DFT results

MgZr2Te4 (space group P-1) by r²SCAN → formation enthalpy -1.03 eV per atom
antiperovskite Ti3InN by r²SCAN → formation enthalpy -0.98 eV per atom